* Sc3MgIn [Cmcm], Sc migration by the vacancy mechanism, path: the easiest: r2SCAN on a learned potential's paths migration barrier 0.99 eV